{"compound": "orthorhombic ZnSiN2", "space_group": "Pna21", "method": "DFT-r2SCAN", "mean atomic volume [Å³/atom]": 10.3}